Q: What does DFT-r2SCAN give for Ti3Ir2CuGa2Al (space group Amm2)?
A: The ⟨q$_{Bader}$⟩(Ti) is 1.45 e, the ⟨q$_{Bader}$⟩(Ir) is -2.16 e, the ⟨q$_{Bader}$⟩(Cu) is -1.36 e, the ⟨q$_{Bader}$⟩(Ga) is -0.11 e and the ⟨q$_{Bader}$⟩(Al) is 1.55 e.